Calculations on Mg4ZnO5 in R-3m with DFT (PBEsol) yield a lattice constant a of 2.988 Å and a lattice constant c of 36.52 Å.